According to DFT-r2SCAN, Mn5Ga (Cmmm) has a shear modulus of 42 GPa and a Young's modulus of 108 GPa.

According to DFT-r2SCAN, perovskite calcium metaplumbate has a shear modulus of 58 GPa and a Young's modulus of 151 GPa.